Calculations on K2PtH4(100) surface [P4_2/mnm] (film 13.9 angstroms in thickness) with r2SCAN yield a CBM depth below vacuum of 1.57 eV.